{"compound": "Ar at a Σ17(530)[001] STGB of bcc Mo", "system": "solute at its minimum-energy site, area per solute 0.87 nm²", "method": "r2SCAN", "shortest Ar-Mo distance from the solute [Å]": 2.58, "Bader charge of the Ar solute [e]": -0.22, "Voronoi volume of the Ar solute [Å³]": 19.3}